* [Sn(C3H4N2)(OH)(H2O)]+ in water, distorted trigonal pyramidal, singlet, ligand bound by 1 ring N, protonated at ring N; ligand, in any protonation state: imidazole: B3LYP-D4/C-PCM with no outer waters bond length from Sn to the ligand's ring N 2.263 Å, bond length from Sn to hydroxide 2.064 Å, bond length from Sn to water 2.382 Å